DFT results

[PBEsol (partly with r2SCAN force constants) + T-matrix] ZnO, Al_{Zn}, charge state +1 (remark: not checked against measurements; the defect's scattering is probably a little low; a weak resonance can come from the cell's size): frequency of resonant phonon scattering = 5.1 THz
[PBE0-D3(BJ)//ωB97X-D3(BJ)] electron-impact fragmentation of GeCl2(PH3) gas into the anion GeCl2⁻ and the cation PH3⁺ (remark: not checked against measurements): 0 K thermochemical limit for the reaction = 8.72 eV
[RPBE//rev-vdW-DF2] reaction C6H6* → CHCHCHCHCHCH* on Ni(111) (remark: not checked against measurements): reaction energy at infinite separation of the adsorbed species = 0.99 eV
[scalar-relativistic Hartree-Fock] neutral Mn atom interacting with a neutral Kr atom in vacuum, lowest-lying state found, measured from the free-atom dissociation limit (remark: not checked against measurements): interatomic potential energy U(r) at r = 1.2 Å = 58.07 eV, interatomic potential energy U(r) at r = 1.3 Å = 40.58 eV, interatomic potential energy U(r) at r = 1.4 Å = 28.57 eV, interatomic potential energy U(r) at r = 1.5 Å = 20.40 eV, interatomic potential energy U(r) at r = 1.6 Å = 14.76 eV, interatomic potential energy U(r) at r = 1.8 Å = 7.896 eV
[PBEsol on rescaled r2SCAN geometries] cubic Cu (Fm-3m), interstitial H paired with interstitial O, 108-site supercell, pair separation 3.60 Å, 1 common host neighbor, H coordinated by 6 Cu and O by 6 Cu (remark: not checked against measurements): E_b (positive if bound) = -0.062 eV
[DFT-r2SCAN] Mo at the Σ13 (31-40)[0001] symmetric tilt grain boundary in hcp Ru, 1 solute atom per 0.83 nm² (remark: not checked against measurements; the host has moments that may be an artifact): free-surface segregation energy, ΔE_seg^FS, relative to substitutional solute in bulk Ru, for the lowest-energy site on either fracture surface (negative = segregation favored) = -0.33 eV
[ωB97X-D3(BJ)] reaction IrH(CO)4(g) + Si2H6(g) → Ir(SiH3)(CO)4(g) + SiH4(g): Ir-Si distance (new bond, first product) = 2.44 Å, Mayer bond order (MBO) of the newly formed Ir–Si bond in the first product = 0.76, Hirshfeld stockholder charge on the first product's iridium atom = -0.03 e, distance between the newly bonded Si and H atoms in the second product = 1.48 Å, Mayer bond order of the second product's new silicon–hydrogen bond = 0.96, Hirshfeld partial charge q(Si) in the second product = 0.29 e
[one-shot HSE06 on r2SCAN+rVV10 orbitals and geometries] isolated slab with 8 metal-atom layers built from bulk P21/c ZrO2 in the (-111) orientation, zero adsorbate coverage (remark: this method missed its lab check; the k-mesh can miss a band edge): ionisation energy from the bulk band edge (mean of both faces) = 7.90 eV